Computed values

We ran PBEsol on HSE06 geometries on a substitutional Pd impurity in c-silicon (charge +1, spin 1/2, about C3v symmetry, nucleus: Si with 4 Si at 2.35 to 2.36 Å, 5.85 Å from the atom with the most spin, mean of 3 alike) (remark: the isotropic part lacks core polarization) and found that its Fermi-contact hyperfine coupling a for silicon-29 is -7.56 MHz and its anisotropic ²⁹Si hyperfine constant b (A∥ = a + 2b) is -1.69 MHz.

We ran HSE06 on r²SCAN geometries on an O atom (neighbours Ga at 1.84 Å (which has 4 O), Zn at 1.90 Å (4 O), In at 2.09 Å (5 O); 3.32 Å from the defect) at an O vacancy holding one H (charge -1; as H on metal; the missing O was bonded to 1 In, 1 Ga and 1 Zn; nearest metals Zn at 1.5 Å, Ga at 1.9 Å, In at 2.2 Å, Zn at 2.7 Å and In at 3.1 Å) in InGaZnO₄ in a low-density amorphous state at 5.24 g/cm³ (remark: such values missed their lab check; a learned potential made the glass; metals trap two of the electrons, and in HSE06 such forms are almost never as stable as charge +1) and found that its C_Q (e²qQ/h) of ¹⁷O is 5.12 MHz and its asymmetry parameter η of the electric field gradient tensor is 0.22.

We ran rev-vdW-DF2 on solid Ta(C5H15N2Si)2(C6F5N)Cl (C5H15N2Si has SMILES CN(C)[N-][Si](C)(C)C, C6F5N has SMILES [N-2]c1c(F)c(F)c(F)c(F)c1F) (molecular crystal, space group P21/c, 4 formula units per primitive cell) (remark: this method missed its lab check on differences between like compounds; this functional's sublimation energies depend on the pseudopotentials) and found that its static sublimation energy without vibrational contributions is 149.6 kJ/mol, its estimated sublimation enthalpy ΔH_sub at 298 K (static ΔE_sub − 2RT) is 144.6 kJ/mol, its E(unrelaxed isolated molecule) − E(crystal per molecule) is 156.3 kJ/mol and its negative of the intramolecular strain energy in the crystal is -6.8 kJ/mol.

We ran harmonic transition-state theory on optB88-vdW//rev-vdW-DF2 on the reaction SiICH3* → SiCH3* + I* on Si-terminated C54-TiSi2(111) (remark: the same calculation in rev-vdW-DF2 missed its lab check on barriers) and found that its log10(k_1/s⁻¹), forward step, T = 200 °C is 9.6, its log10(k_1/s⁻¹), forward step, T = 300 °C is 10.1, its log10(k_1/s⁻¹), forward step, T = 400 °C is 10.5 and its log10 of the reverse reaction rate per site in s⁻¹ at unit coverages and 300 °C is 9.3.

We ran DFT-r2SCAN on an Ar atom occupying an Al lattice site in ruthenium aluminide (RuAl) [Pm3̄m, No. 221] (remark: not checked against measurements) and found that its formation energy relative to the most stable Ar site in the extreme Ru-rich limit, where a native defect has zero formation energy is 0.81 eV, its formation energy relative to the most stable Ar site in the extreme Al-rich limit, where a native defect has zero formation energy is 2.71 eV and its relative formation energy of Ar (most stable site = 0) at chemical potentials midway between the two limits is 1.76 eV.

We ran rev-vdW-DF2//r²SCAN+rVV10 on the reaction [C5H7O2]* + Mo(MeCp)(CO)2(NO) → [C5H7O2]Mo(MeCp)(CO)(NO)* + CO (Mo(MeCp)(CO)2(NO) = dicarbonyl(methylcyclopentadienyl)(nitrosyl)molybdenum) at a full inhibitor layer of acetylacetone (enol) (bound by Hacac → C5H7O2* + ½ H2; 3.4 per nm²), less one molecule per cell, on bare TiN(100) surface (slab cell with a surface area of 1.78 nm²) (remark: not checked against measurements; an unconfirmed saddle) and found that its transition-state energy relative to the separated reactants is 1.71 eV and its energy barrier with respect to the adsorbed state is 2.15 eV.

When aqueous Ge(SiH3)2(OH)-SiH3 (before any attack on the bond shown by the dash) is calculated with B3LYP-D4/C-PCM, the Ge–Si distance to the leaving group is 2.404 Å.

We ran RPBE on r²SCAN geometries on a Co atom occupying a B lattice site in titanium diboride (TiB₂) [P6/mmm, No. 191] (remark: not checked against measurements; may not be converged with the cell's size) and found that its solution energy of Co relative to bulk Co and bulk B is 3.68 eV.